Relaxed structures from a DFT study of As on Ga's site near the interface of Al2O3 on cation-terminated In0.5Ga0.5As(001)

They can include metastable forms and reference structures, such as a clean host or a free molecule. Learned potentials proposed many of the starting structures, and made any amorphous part.

A periodic cell (Al58As49Ga27H2In28O98, charge -1, net moment 1 μB), relaxed in r2SCAN:
262
Lattice="11.849 0 0 0 11.7451 0 0.4268 0.5867 31.418" pbc="T T T"
In 6.532 5.621 0.025
In 0.456 0.122 0.059
Ga 9.1 3.133 0.104
O 7.871 10.594 0.125
Ga 2.666 3.307 0.245
In 11.436 6.587 0.271
In 6.127 0.058 0.455
Ga 8.966 9.266 0.841
Ga 2.899 9.175 0.856
As 4.387 4.729 1.505
As 7.649 1.802 1.651
As 10.259 4.7 1.663
As 7.531 7.458 1.742
As 1.677 1.661 1.822
As 1.55 7.458 1.817
As 10.546 10.761 1.873
As 4.423 10.618 2.007
In 5.913 3.247 3.074
In 11.886 3.191 3.131
Ga 9.014 0.336 3.214
Ga 3.1 6.062 3.179
Ga 8.875 6.057 3.243
In 5.991 8.939 3.287
In 0.069 9.089 3.311
Ga 2.993 0.327 3.393
As 1.69 4.607 4.619
As 7.635 10.509 4.615
As 4.451 1.772 4.709
As 10.3 1.792 4.705
As 7.512 4.602 4.68
As 10.292 7.539 4.668
As 4.329 7.558 4.724
As 1.675 10.516 4.782
In 6.021 0.205 6.12
In 0.083 6.077 6.109
Ga 8.947 9.032 6.132
In 11.869 0.259 6.172
Ga 3.022 3.18 6.156
Ga 8.901 3.175 6.166
In 5.961 6.092 6.173
Ga 3.011 9.04 6.219
As 1.647 1.717 7.618
As 7.566 1.686 7.629
As 4.37 4.622 7.64
As 10.319 4.606 7.579
As 1.634 7.551 7.623
As 7.574 7.575 7.606
As 4.404 10.517 7.613
As 10.287 10.492 7.618
Ga 8.96 6.064 9.03
Ga 3.009 0.228 9.069
Ga 8.923 0.214 9.098
In 5.965 3.147 9.118
In 11.861 3.131 9.119
Ga 2.996 6.082 9.084
In 5.97 9.034 9.095
In 11.869 9.004 9.099
As 1.614 4.633 10.546
As 7.616 4.618 10.536
As 4.375 7.527 10.529
As 10.316 7.453 10.534
As 1.62 10.509 10.509
As 10.299 1.63 10.596
As 4.356 1.679 10.568
As 7.594 10.459 10.556
Ga 2.941 8.982 11.927
Ga 8.963 3.148 12.045
Ga 2.943 3.152 12.004
In 6.028 6.099 12
Ga 9.009 8.95 11.982
In 5.977 11.924 12.002
In 11.896 6.04 12.112
In 11.817 11.807 12.101
As 4.301 10.446 13.344
As 4.338 4.681 13.39
As 1.545 1.706 13.454
As 7.367 1.867 13.475
As 7.6 7.541 13.515
As 1.603 7.619 13.527
As 10.092 10.458 13.494
As 10.322 4.541 13.611
In 5.951 9.109 14.835
Ga 2.976 11.954 14.762
Ga 3.098 6.191 14.872
In 11.609 8.94 14.915
In 5.803 3.299 15.02
Ga 8.944 6.049 15.042
In 11.942 3.117 15.173
As 8.656 0.842 15.298
As 1.439 10.621 16.143
As 4.482 1.406 16.283
As 1.986 4.584 16.329
As 7.365 10.783 16.302
As 4.429 7.657 16.418
As 7.568 4.554 16.536
As 10.305 7.415 16.658
Ga 8.514 2.283 17.335
As 10.937 2.091 17.409
Ga 2.724 9.076 17.485
Ga 8.783 9.183 17.492
Ga 3.199 2.873 17.639
In 6.377 6.525 17.765
In 0.49 5.927 17.95
H 11.271 3.334 18.206
O 1.489 7.855 18.211
O 7.348 8.252 18.348
In 5.995 12.069 18.269
In 1.072 11.877 18.411
O 1.86 2.075 18.72
O 7.793 1.422 18.864
O 4.452 3.358 18.95
O 2.73 10.273 18.993
O 8.73 10.209 19.165
O 3.514 6.075 19.521
O 4.356 0.733 19.646
Al 7.199 9.345 19.744
O 5.66 10.212 19.706
O 0.854 4.703 19.779
Al 4.7 4.873 19.778
O 6.184 5.878 19.788
Al 0.996 8.438 19.752
O 11.295 9.258 19.812
Al 1.266 3.017 20.088
Al 10.197 10.706 20.141
Al 4.002 10.809 20.137
O 11.812 11.645 20.146
Al 4.459 2.293 20.582
Al 8.082 1.506 20.669
O 11.973 7.148 20.715
O 11.57 2.535 20.8
O 6.358 2.233 20.886
O 2.389 8.411 20.885
Al 3.239 6.893 20.984
O 9.662 0.574 21.067
O 2.703 3.001 21.127
O 7.26 8.271 21.195
Al 0.598 5.586 21.256
O 8.66 3.158 21.396
O 4.875 4.08 21.376
Al 6.292 6.756 21.352
Al 10.945 8.472 21.466
O 9.587 9.741 21.559
Al 11.507 0.887 21.659
O 3.237 10.695 21.817
Al 10.382 3.335 21.888
Al 6.804 3.732 21.87
O 7.428 11.946 21.873
O 2.263 5.743 22.002
O 4.663 7.01 22.008
O 4.393 1.269 22.192
O 11.03 4.984 22.167
O 7.038 5.482 22.343
O 1.326 0.995 22.411
Al 3.173 4.144 22.444
Al 2.204 9.325 22.431
O 9.868 7.47 22.493
Al 8.46 8.648 22.546
O 0.381 9.184 22.509
Al 6.085 1.132 22.569
Al 2.956 0.447 22.824
Al 9.044 11.489 22.77
O 10.913 11.54 23.093
O 11.077 2.398 23.231
O 6.634 2.745 23.326
Al 10.344 6.069 23.442
O 1.66 3.827 23.594
O 2.908 8.156 23.608
O 4.235 4.811 23.702
O 8.536 10.027 23.742
Al 1.113 2.136 23.795
Al 3.843 6.615 23.787
O 8.895 1.203 23.909
O 7.6 7.729 23.858
Al 11.879 10.322 23.853
Al 7.385 6.008 24.022
O 1.846 10.395 24.093
O 9.039 5.206 24.223
O 6.236 0.502 24.35
O 2.863 1.376 24.361
O 11.797 6.417 24.411
Al 7.403 1.811 24.576
Al 1.227 5.163 24.727
O 5.271 6.84 24.789
Al 10.371 1.69 24.852
Al 2.437 9.021 25.086
Al 8.181 8.973 25.138
O 12.149 1.489 25.22
O 6.873 4.848 25.246
O 11.055 9.593 25.229
Al 5.102 4.765 25.254
O 2.672 5.988 25.255
O 6.368 9.581 25.422
O 9.493 7.603 25.565
Al 8.599 4.163 25.701
Al 11.431 7.812 25.698
O 10.285 3.373 25.765
Al 6.114 11.277 25.829
Al 3.75 1.537 25.884
Al 5.413 8.195 25.926
O 4.683 3.104 25.961
O 7.872 2.55 26.054
O 9.787 0.521 26.248
O 1.276 8.345 26.201
O 3.749 8.811 26.222
O 1.072 4.343 26.301
O 4.615 11.862 26.523
O 8.62 9.73 26.722
Al 10.313 10.534 26.696
Al 0.786 1.077 26.831
O 4.572 5.409 26.931
Al 2.662 5.143 27.018
O 11.178 6.592 27.036
O 2.437 1.533 27.117
Al 11.458 3.684 27.076
Al 9.413 6.674 27.058
O 6.611 7.505 27.097
O 12.132 11.204 27.054
O 6.982 12.08 27.194
Al 8.5 1.294 27.344
O 8.78 5.055 27.252
Al 2.628 8.134 27.591
Al 4.898 3.702 27.731
O 11.585 2.089 27.858
O 1.954 6.487 27.98
Al 5.639 6.363 28.141
Al 7.663 8.855 28.052
O 3.141 3.846 28.207
O 10.857 9.466 28.204
Al 5.45 12.142 28.343
Al 12.143 6.225 28.436
O 4.2 7.603 28.399
O 4.947 2.126 28.457
O 8.854 2.676 28.523
O 6.318 4.638 28.468
O 8.895 7.474 28.475
O 6.098 9.733 28.47
Al 0.39 10.442 28.612
Al 8.059 4.23 28.714
O 11.778 4.514 28.675
O 1.988 9.557 28.681
Al 3.114 1.99 28.758
O 9.259 12.057 28.799
O 3.747 11.929 29.138
Al 10.571 1.438 29.208
Al 5.218 8.59 29.445
Al 10.027 8.487 29.46
O 8.479 9.519 29.526
O 11.467 7.199 29.67
O 11.761 11.793 29.708
O 6.2 7.13 29.76
Al 3.05 10.505 29.759
Al 8.093 11.176 29.779
O 6.546 12.063 29.82
O 1.737 2.147 29.902
Al 0.652 3.549 30.013
O 8.348 4.749 30.43
O 10.906 2.689 30.559
O 4.191 9.403 30.587
H 4.119 3.229 30.686
O 1.5 4.661 31.064
O 10.466 8.797 31.187
O 2.144 10.796 31.236

A periodic cell (Al58As49Ga27H2In28O98, charge -2), relaxed in r2SCAN:
262
Lattice="11.849 0 0 0 11.7451 0 0.4268 0.5867 31.418" pbc="T T T"
In 6.531 5.646 0.03
In 0.501 0.104 0.107
Ga 9.085 3.13 0.081
O 7.871 10.589 0.146
Ga 2.685 3.313 0.257
In 11.422 6.609 0.281
In 6.128 0.061 0.473
Ga 2.928 9.162 0.871
Ga 8.971 9.271 0.866
As 4.394 4.745 1.505
As 7.652 1.815 1.645
As 10.253 4.7 1.645
As 1.698 1.678 1.84
As 1.554 7.462 1.818
As 7.534 7.466 1.752
As 10.556 10.77 1.883
As 4.428 10.625 2.02
In 11.89 3.214 3.128
In 5.926 3.267 3.081
Ga 9.024 0.362 3.218
Ga 3.102 6.072 3.188
Ga 8.886 6.063 3.244
In 6.005 8.956 3.301
In 0.089 9.103 3.325
Ga 3.007 0.34 3.41
As 1.692 4.625 4.618
As 7.644 10.539 4.607
As 4.466 1.79 4.707
As 10.31 1.822 4.702
As 7.522 4.623 4.684
As 4.335 7.575 4.718
As 10.3 7.556 4.66
As 1.687 10.539 4.792
In 6.027 0.223 6.132
In 0.091 6.103 6.117
Ga 8.962 9.067 6.122
In 11.881 0.293 6.18
Ga 3.033 3.201 6.155
Ga 8.914 3.203 6.178
In 5.974 6.124 6.181
Ga 3.031 9.064 6.228
As 1.667 1.744 7.615
As 7.58 1.702 7.616
As 4.376 4.649 7.622
As 10.324 4.649 7.587
As 1.648 7.582 7.614
As 7.579 7.636 7.588
As 4.416 10.536 7.628
As 10.298 10.522 7.603
Ga 8.961 6.141 9.025
Ga 8.932 0.233 9.102
Ga 3.013 0.251 9.093
In 5.972 3.167 9.097
In 11.886 3.168 9.119
Ga 3.013 6.115 9.076
In 6.008 9.088 9.134
In 11.894 9.05 9.091
As 1.632 4.689 10.534
As 7.598 4.684 10.467
As 10.33 7.53 10.521
As 4.387 7.561 10.518
As 1.607 10.55 10.535
As 4.383 1.698 10.553
As 10.279 1.699 10.551
As 7.607 10.524 10.594
Ga 2.982 9.03 11.931
Ga 2.977 3.185 11.96
Ga 8.87 3.198 12.005
In 6.002 6.092 11.999
Ga 9.044 9.017 12.024
In 6.095 0.376 12.087
In 11.907 6.111 12.098
In 11.734 11.865 12.093
As 1.495 1.793 13.349
As 4.39 10.482 13.29
As 4.368 4.633 13.436
As 10.331 4.597 13.535
As 7.66 7.488 13.452
As 1.651 7.635 13.52
As 7.785 1.704 13.559
As 10.093 10.513 13.598
Ga 2.886 11.957 14.545
In 6.13 3.241 14.808
In 6.061 9.078 14.778
Ga 3.052 6.123 14.894
In 11.739 9.037 14.95
Ga 9.011 6.069 15.031
In 11.845 3.106 15.13
As 7.641 10.924 15.787
As 4.404 1.525 15.938
As 1.554 10.713 16.173
As 4.485 7.588 16.312
As 10.253 1.477 16.444
As 1.776 4.659 16.421
As 7.663 4.566 16.536
As 10.294 7.537 16.646
As 5.511 11.344 17.038
Ga 2.902 9.116 17.361
Ga 8.575 9.303 17.409
Ga 3.11 2.869 17.564
In 6.411 6.504 17.734
In 0.358 0.609 17.941
Ga 9.202 3.004 17.995
O 1.569 7.957 18.13
In 0.41 6.201 18.151
O 7.245 8.297 18.338
O 1.705 2.145 18.602
In 6.06 1.402 18.716
O 4.527 3.221 18.868
H 9.848 4.063 18.946
O 8.123 1.818 19.045
O 2.761 10.038 19.074
O 8.682 10.233 19.131
O 3.461 5.903 19.494
Al 1.355 8.952 19.544
O 0.75 4.675 19.719
Al 4.703 4.759 19.744
O 4.183 0.749 19.77
O 6.156 5.793 19.77
Al 7.14 9.341 19.785
O 11.509 9.354 19.816
O 11.693 11.776 19.915
Al 1.17 3.012 20.03
O 5.596 10.069 20.028
Al 10.205 10.655 20.064
Al 4.007 10.772 20.148
O 11.809 7.017 20.47
Al 8.185 1.521 20.812
O 6.312 2.146 20.845
Al 4.245 2.214 20.767
O 11.524 2.525 20.846
Al 3.172 6.791 20.916
O 2.311 8.289 20.91
O 9.674 0.521 21.144
O 2.596 2.992 21.11
Al 0.497 5.568 21.193
O 7.309 8.162 21.172
Al 6.265 6.71 21.317
Al 11.041 8.386 21.327
O 4.811 3.966 21.362
O 9.639 9.612 21.43
Al 11.515 0.822 21.566
O 8.624 3.138 21.577
O 3.163 10.626 21.82
Al 6.749 3.68 21.896
O 7.447 11.952 21.929
Al 10.37 3.318 21.976
O 2.166 5.693 21.965
O 4.606 6.924 21.952
O 11.026 4.951 22.22
O 4.329 1.197 22.315
O 6.961 5.429 22.349
O 1.295 0.962 22.404
Al 2.198 9.224 22.422
Al 3.061 4.136 22.454
O 9.947 7.433 22.484
Al 8.537 8.57 22.48
O 0.391 9.067 22.525
Al 6.036 1.016 22.623
Al 9.081 11.472 22.796
Al 2.868 12.052 22.906
O 10.952 11.473 23.04
O 11.061 2.412 23.324
O 6.565 2.653 23.314
Al 10.338 6.054 23.473
O 1.647 3.776 23.629
O 2.922 8.115 23.625
O 4.199 4.779 23.67
Al 3.86 6.587 23.744
O 8.602 9.967 23.677
Al 1.058 2.09 23.804
O 7.639 7.692 23.83
Al 11.87 10.24 23.819
O 8.918 1.152 23.951
Al 7.343 5.984 24.015
O 1.849 10.366 24.082
O 9.012 5.189 24.237
O 2.796 1.293 24.414
O 6.252 12.18 24.385
O 11.793 6.382 24.452
Al 7.405 1.765 24.565
Al 1.214 5.128 24.745
O 5.295 6.816 24.735
Al 10.355 1.705 24.923
Al 8.21 8.944 25.09
Al 2.445 8.994 25.087
Al 5.061 4.716 25.236
O 6.831 4.8 25.223
O 11.068 9.572 25.237
O 12.126 1.474 25.262
O 2.672 5.944 25.255
O 6.387 9.551 25.395
O 9.508 7.585 25.56
Al 8.564 4.155 25.716
Al 11.436 7.785 25.708
O 10.261 3.376 25.833
Al 3.728 1.495 25.901
Al 5.428 8.165 25.886
Al 6.131 11.233 25.875
O 7.863 2.525 26.029
O 4.642 3.074 25.962
O 1.285 8.327 26.209
O 3.765 8.771 26.216
O 9.785 0.518 26.304
O 1.063 4.319 26.327
O 4.623 11.835 26.544
O 8.622 9.719 26.685
Al 10.319 10.521 26.689
Al 0.791 1.057 26.853
O 4.559 5.394 26.911
Al 2.652 5.124 27.02
Al 11.457 3.667 27.117
O 11.168 6.58 27.06
Al 9.403 6.67 27.059
O 6.594 7.488 27.084
O 12.143 11.183 27.066
O 2.437 1.508 27.153
O 6.994 12.06 27.23
O 8.716 5.079 27.25
Al 8.489 1.315 27.385
Al 2.637 8.108 27.594
Al 4.881 3.692 27.733
O 11.591 2.066 27.893
O 1.947 6.469 27.985
Al 7.653 8.864 28.026
Al 5.616 6.362 28.139
O 3.134 3.836 28.221
O 10.851 9.461 28.202
O 4.19 7.58 28.421
O 6.073 9.729 28.429
Al 5.452 12.13 28.362
O 4.947 2.116 28.461
O 8.715 2.707 28.518
O 6.264 4.653 28.495
Al 12.138 6.216 28.456
O 8.884 7.488 28.467
Al 0.41 10.399 28.609
Al 8.002 4.264 28.724
O 11.773 4.506 28.706
O 2.007 9.532 28.687
Al 3.117 1.979 28.783
O 9.279 12.104 28.866
O 3.749 11.922 29.161
Al 10.674 1.35 29.266
Al 5.223 8.588 29.435
Al 10.01 8.496 29.458
O 8.466 9.543 29.495
O 6.217 7.144 29.749
O 11.464 7.21 29.676
O 11.821 11.734 29.736
Al 3.059 10.491 29.773
Al 8.104 11.194 29.803
O 6.538 12.042 29.841
O 1.734 2.132 29.921
Al 0.657 3.539 30.04
O 8.336 4.782 30.432
O 10.911 2.664 30.564
O 4.213 9.398 30.592
H 4.122 3.218 30.69
O 1.515 4.655 31.073
O 10.448 8.811 31.181
O 2.163 10.774 31.253

A periodic cell (Al58As49Ga27H2In28O98, charge -2), relaxed in r2SCAN:
262
Lattice="11.849 0 0 0 11.7451 0 0.4268 0.5867 31.418" pbc="T T T"
In 0.435 0.124 0.049
Ga 9.135 3.122 0.08
O 7.89 10.612 0.115
Ga 2.657 3.385 0.321
In 11.397 6.587 0.298
In 6.137 0.062 0.445
Ga 2.883 9.174 0.867
Ga 8.943 9.263 0.884
As 4.271 4.886 1.547
As 7.612 1.853 1.638
As 10.214 4.709 1.687
As 1.631 1.681 1.824
As 7.45 7.518 1.752
As 1.484 7.502 1.851
As 10.511 10.802 1.88
As 4.402 10.646 2.002
In 5.838 3.347 2.997
In 11.85 3.215 3.146
Ga 8.949 0.368 3.206
Ga 2.969 6.069 3.244
Ga 8.804 6.12 3.228
In 5.97 8.986 3.318
In 11.868 9.141 3.326
Ga 2.963 0.36 3.383
As 4.419 1.831 4.686
As 10.248 1.815 4.71
As 1.593 4.623 4.707
As 7.46 4.631 4.667
As 4.267 7.6 4.732
As 10.243 7.578 4.681
As 7.589 10.565 4.665
As 1.649 10.552 4.796
In 5.966 0.271 6.122
In 11.85 6.116 6.148
Ga 8.9 9.066 6.14
In 11.828 0.29 6.166
Ga 2.982 3.199 6.166
Ga 8.848 3.207 6.157
In 5.908 6.127 6.152
Ga 2.979 9.07 6.234
As 1.609 1.736 7.635
As 7.525 1.722 7.65
As 4.337 4.65 7.647
As 10.251 4.631 7.609
As 1.591 7.58 7.642
As 7.529 7.595 7.613
As 10.255 10.518 7.63
As 4.368 10.561 7.629
Ga 8.898 6.087 9.044
Ga 8.89 0.239 9.095
Ga 2.967 0.252 9.081
In 5.93 3.184 9.128
In 11.822 3.157 9.116
Ga 2.962 6.108 9.082
In 11.835 9.034 9.109
In 5.937 9.066 9.088
As 10.278 7.474 10.54
As 4.349 7.552 10.534
As 1.589 10.53 10.535
As 10.269 1.649 10.606
As 4.323 1.705 10.579
As 7.577 4.64 10.572
As 1.583 4.654 10.552
As 7.567 10.477 10.565
Ga 2.918 9 11.928
Ga 2.911 3.173 12.006
Ga 8.934 3.162 12.046
In 5.993 6.127 12.013
Ga 8.982 8.967 11.99
In 5.947 11.946 11.996
In 11.863 6.061 12.107
In 11.779 11.824 12.111
As 4.311 4.697 13.402
As 4.285 10.459 13.351
As 1.517 1.722 13.46
As 7.349 1.876 13.481
As 1.584 7.63 13.529
As 7.583 7.551 13.534
As 10.07 10.461 13.517
As 10.3 4.551 13.612
In 5.944 9.131 14.839
Ga 2.96 11.973 14.754
Ga 3.076 6.208 14.873
In 11.603 8.943 14.921
In 5.788 3.312 15.017
Ga 8.926 6.044 15.048
In 11.917 3.131 15.17
As 8.646 0.853 15.295
As 1.427 10.64 16.147
As 4.474 1.411 16.277
As 1.965 4.596 16.329
As 7.382 10.778 16.313
As 4.417 7.675 16.415
As 7.547 4.561 16.547
As 10.312 7.395 16.669
Ga 8.492 2.285 17.333
As 10.917 2.108 17.407
Ga 2.718 9.093 17.475
Ga 8.79 9.172 17.514
Ga 3.192 2.879 17.63
In 6.356 6.537 17.764
In 0.513 5.967 17.95
H 11.257 3.342 18.214
O 1.495 7.868 18.214
In 5.987 12.063 18.267
O 7.34 8.254 18.355
In 1.032 11.903 18.404
O 1.85 2.088 18.709
O 7.794 1.412 18.862
O 4.449 3.354 18.944
O 2.674 10.244 19.026
O 8.725 10.207 19.179
O 3.505 6.067 19.524
O 4.332 0.72 19.637
O 5.634 10.192 19.71
O 0.832 4.718 19.753
Al 4.696 4.867 19.776
O 6.174 5.88 19.785
Al 1.036 8.495 19.753
Al 7.185 9.346 19.752
O 11.308 9.276 19.807
Al 1.257 3.03 20.075
Al 10.198 10.712 20.148
Al 3.979 10.796 20.139
O 11.806 11.661 20.155
Al 4.45 2.285 20.572
Al 8.081 1.497 20.665
O 11.994 7.165 20.688
O 11.566 2.544 20.785
O 6.354 2.22 20.872
O 2.409 8.407 20.904
Al 3.241 6.884 20.992
O 9.66 0.571 21.073
O 2.694 3.01 21.113
Al 0.597 5.598 21.24
O 7.262 8.265 21.194
O 8.657 3.152 21.386
O 4.874 4.069 21.37
Al 6.292 6.75 21.354
Al 10.959 8.472 21.453
O 9.596 9.736 21.559
Al 11.503 0.903 21.676
O 3.24 10.687 21.827
Al 10.38 3.338 21.878
Al 6.799 3.719 21.861
O 7.421 11.926 21.854
O 2.256 5.732 21.994
O 4.665 6.997 22.013
O 4.389 1.268 22.177
O 11.038 4.985 22.153
O 7.039 5.467 22.328
O 1.333 0.991 22.404
Al 3.169 4.139 22.443
Al 2.212 9.317 22.449
O 9.884 7.462 22.478
Al 8.47 8.634 22.541
O 0.388 9.182 22.504
Al 6.082 1.115 22.554
Al 2.961 0.442 22.82
Al 9.041 11.471 22.766
O 10.912 11.528 23.101
O 11.082 2.369 23.2
O 6.631 2.724 23.311
Al 10.357 6.067 23.44
O 1.664 3.816 23.592
O 2.912 8.143 23.62
O 4.238 4.8 23.699
O 8.534 10.007 23.738
Al 1.132 2.122 23.797
Al 3.846 6.604 23.807
O 7.612 7.703 23.843
O 8.89 1.19 23.887
Al 11.879 10.309 23.86
Al 7.402 5.983 24.007
O 1.847 10.381 24.099
O 9.053 5.174 24.183
O 6.234 0.477 24.325
O 2.874 1.37 24.353
O 11.811 6.401 24.408
Al 7.397 1.789 24.563
Al 1.238 5.147 24.736
Al 10.381 1.65 24.828
O 5.275 6.824 24.799
Al 8.18 8.943 25.136
Al 2.441 9.012 25.099
O 12.159 1.449 25.199
O 6.889 4.823 25.221
O 11.059 9.564 25.226
Al 5.116 4.751 25.255
O 2.683 5.972 25.261
O 6.367 9.551 25.405
O 9.505 7.566 25.545
O 10.309 3.339 25.725
Al 8.625 4.13 25.662
Al 11.444 7.791 25.704
Al 6.109 11.247 25.806
Al 3.762 1.522 25.881
O 4.703 3.082 25.948
Al 5.412 8.176 25.947
O 7.887 2.524 26.033
O 1.282 8.325 26.203
O 3.752 8.802 26.228
O 9.796 12.22 26.207
O 1.085 4.316 26.297
O 4.613 11.832 26.495
O 8.622 9.693 26.715
Al 10.314 10.501 26.704
Al 0.796 1.045 26.819
O 4.594 5.383 26.935
Al 2.676 5.121 27.034
O 11.193 6.58 27.042
O 12.137 11.173 27.047
O 2.445 1.511 27.103
Al 11.463 3.658 27.065
Al 9.427 6.652 27.052
O 6.631 7.478 27.081
O 8.826 5.019 27.201
O 6.984 12.05 27.158
Al 8.516 1.235 27.305
Al 2.633 8.111 27.603
Al 4.927 3.671 27.727
O 11.596 2.06 27.829
O 1.954 6.463 27.986
Al 5.677 6.332 28.148
Al 7.654 8.822 28.056
O 3.166 3.817 28.2
O 10.854 9.444 28.209
Al 5.458 12.095 28.334
O 4.958 2.087 28.437
O 6.376 4.589 28.428
O 4.208 7.578 28.385
O 8.936 2.608 28.453
Al 12.142 6.204 28.458
O 8.902 7.453 28.462
O 6.076 9.706 28.45
Al 12.236 10.424 28.617
Al 8.132 4.166 28.652
O 11.788 4.485 28.663
O 1.985 9.534 28.682
Al 3.125 1.963 28.751
O 9.271 11.998 28.757
O 3.755 11.895 29.119
Al 10.552 1.433 29.174
Al 10.015 8.468 29.473
Al 5.218 8.555 29.454
O 8.46 9.492 29.524
O 6.218 7.109 29.737
O 11.464 7.189 29.683
O 11.753 11.78 29.693
Al 3.051 10.482 29.762
Al 8.11 11.155 29.778
O 6.562 12.04 29.8
O 1.749 2.124 29.882
Al 0.668 3.524 30.011
O 8.55 4.685 30.285
O 10.934 2.645 30.551
O 4.181 9.373 30.592
H 4.093 3.273 30.754
O 1.479 4.661 31.057
O 10.432 8.791 31.203
O 2.141 10.801 31.227
In 7.028 6.078 31.412
